Computed values

- InGa2AlO6 (No. 146): PBE volume 10 Å³/atom